magnesium and germanium co-doped AlN, rocksalt phase, at 8.33% and 8.33% of the cation sites, respectively, zero pressure, one Al₄₀Mg₄Ge₄N₄₈ SQS
functional: r2SCAN+rVV10
remark: this method missed its lab check
energy above the wurtzite phase: 309.1 meV per formula unit

zinc blende Al0.67Sc0.33N with Zn on 2.08% of the cation sites and Si on 2.08% of the cation sites, stress-free, one quasi-random Al30Sc16SiZnN48 cell
functional: r2SCAN
remark: not checked against measurements
energy above the wurtzite phase: 98.8 meV per formula unit

sphalerite-type GaN with Li and Ta occupying 12.5% and 12.5% of the cation sublattice, respectively, zero pressure, one Ga₃₆Li₆Ta₆N₄₈ SQS
functional: PBEsol
remark: not checked against measurements
energy above the wurtzite phase: -47.3 meV per formula unit

layered hexagonal (held flat) Zn0.67Mg0.33O with uncompensated vacancies on 4.17% of the O sites, zero pressure, one Zn₃₂Mg₁₆O₄₆ SQS
functional: r2SCAN+rVV10
remark: not checked against measurements
energy above the wurtzite phase: 55.3 meV per formula unit

lithium and gallium co-doped ZnO, rocksalt phase, at 25% and 25% of the cation sites, respectively, zero pressure, one Zn₂₄Li₁₂Ga₁₂O₄₈ SQS
functional: r2SCAN
remark: the same calculation in r2SCAN+rVV10 missed its lab check
energy above the wurtzite phase: 43.3 meV per formula unit

B1-phase Zn₀.₆₇Mg₀.₃₃O with Ti occupying 4.17% of the cation sites and 4.17% of the cation sites vacant for charge compensation, zero pressure, one Zn₂₈Mg₁₆Ti₂O₄₈ SQS
functional: LDA
remark: the same calculation in r2SCAN+rVV10 missed its lab check
energy above the wurtzite phase: -7.8 meV per formula unit

layered hexagonal (held flat) GaN with Mg on 8.33% of the cation sites and Ge on 8.33% of the cation sites, stress-free, one quasi-random Ga40Mg4Ge4N48 cell
functional: PBEsol
remark: not checked against measurements
energy above the wurtzite phase: 411.7 meV per formula unit

Ca-doped zinc-blende ZnO (16.7% of cations replaced), zero pressure, one Zn₄₀Ca₈O₄₈ SQS
functional: HSE06 on r2SCAN+rVV10 geometries
remark: not checked against measurements
energy above the wurtzite phase: 37.4 meV per formula unit

Nd-doped zinc-blende GaN (25% of cations replaced), zero pressure, one Ga₃₆Nd₁₂N₄₈ SQS
functional: r2SCAN+rVV10
remark: not checked against measurements
energy above the wurtzite phase: 73.4 meV per formula unit

Mg-doped zinc-blende ZnS (33.3% of cations replaced), zero pressure, one Zn₃₂Mg₁₆S₄₈ SQS
functional: HSE06 on r2SCAN+rVV10 geometries
remark: not checked against measurements
energy above the wurtzite phase: 2.9 meV per formula unit

AlN in the zinc blende structure with calcium occupying 6.25% of the cation sites and compensating vacancies at 2.08% of the nitrogen sites, zero pressure, one Al₄₅Ca₃N₄₇ SQS
functional: HSE06 on r2SCAN+rVV10 geometries
remark: not checked against measurements
energy above the wurtzite phase: 63.5 meV per formula unit

calcium and tin co-doped GaN, rocksalt phase, at 12.5% and 12.5% of the cation sites, respectively, zero pressure, one Ga₃₆Ca₆Sn₆N₄₈ SQS
functional: PBEsol
remark: the same calculation in r2SCAN+rVV10 missed its lab check
energy above the wurtzite phase: 529.1 meV per formula unit

AlN in the zinc blende structure with As on 2.08% of anion sites, no external stress, supercell composition Al₄₈N₄₇As
functional: HSE06 on r2SCAN+rVV10 geometries
remark: not checked against measurements
energy above the wurtzite phase: 48.9 meV per formula unit

rock salt Al0.67Sc0.33N with P on 2.08% of the anion sites, zero pressure, one Al₃₂Sc₁₆PN₄₇ SQS
functional: r2SCAN+rVV10
remark: this method missed its lab check
energy above the wurtzite phase: 150.5 meV per formula unit

magnesium and hafnium co-doped AlN, rocksalt phase, at 12.5% and 12.5% of the cation sites, respectively, zero pressure, one Al₃₆Mg₆Hf₆N₄₈ SQS
functional: r2SCAN
remark: the same calculation in r2SCAN+rVV10 missed its lab check
energy above the wurtzite phase: 183.2 meV per formula unit

zinc blende AlN with Be on 16.7% of the cation sites and Ge on 16.7% of the cation sites, stress-free, one quasi-random Al32Be8Ge8N48 cell
functional: r2SCAN
remark: not checked against measurements
energy above the wurtzite phase: 8.9 meV per formula unit